Computed values

Task: estimate the HSE06 on r2SCAN geometries result for InAlP2 (P-4m2) with Zn on 6.25% of the Al sites (6.8×10²⁰ cm⁻³) (ordered alloy, periodic array of neutral dopants, at the undoped r2SCAN lattice, no spin-orbit coupling) (remark: not checked against measurements).
Answer: free-hole-to-acceptor ratio p/N_A 1 and computed intrinsic band gap of the host material 2.266 eV

Q: What does LAK on r2SCAN geometries give for Mg-doped InSb (F-43m, 4.5×10²⁰ cm⁻³, 3.12% of In sites substituted) (without spin-orbit coupling, r2SCAN+rVV10 cell size and shape kept as before doping, periodically spaced neutral dopants) (remark: not checked against measurements)?
A: The free-hole-to-acceptor ratio p/N_A is 1.

Q: What does HSE06 on r2SCAN geometries give for Ca-doped InSb (F-43m, 4.5×10²⁰ cm⁻³, 3.12% of In sites substituted) (without spin-orbit coupling, r2SCAN+rVV10 cell size and shape kept as before doping, periodically spaced neutral dopants) (remark: not checked against measurements)?
A: The free-hole-to-acceptor ratio p/N_A is 1 and the computed intrinsic band gap of the host material is 0.317 eV.

Task: estimate the r2SCAN result for Na-doped CdTe (F-43m, 9.0×10²⁰ cm⁻³, 6.25% of Cd sites substituted) (without spin-orbit coupling, r2SCAN+rVV10 cell size and shape kept as before doping, periodically spaced neutral dopants) (remark: not checked against measurements).
Answer: free-hole-to-acceptor ratio p/N_A 1

Task: estimate the r2SCAN result for C-doped BP (F-43m, 6.7×10²⁰ cm⁻³, 1.56% of P sites substituted) (regularly spaced neutral dopants, constrained to the pristine r2SCAN cell, no SO coupling) (remark: not checked against measurements).
Answer: free-hole-to-acceptor ratio p/N_A 1

Task: estimate the LAK on r2SCAN geometries result for Na-doped ZnSe (F-43m, 3.4×10²⁰ cm⁻³, 1.56% of Zn sites substituted) (regularly spaced neutral dopants, constrained to the pristine r2SCAN cell, no SO coupling) (remark: not checked against measurements).
Answer: free-hole-to-acceptor ratio p/N_A 1

Q: What does r2SCAN give for Be-doped BAs (F-43m, 5.7×10²⁰ cm⁻³, 1.56% of B sites substituted) (regularly spaced neutral dopants, constrained to the pristine r2SCAN cell, no SO coupling) (remark: not checked against measurements)?
A: The free-hole-to-acceptor ratio p/N_A is 1.